Calculated properties

At the r2SCAN + T-matrix level, substitutional ruthenium on the carbon site (Ru_C) in zinc-blende SiC (neutral) (remark: not checked against measurements) shows a resonance frequency for phonon scattering of 3.4 THz.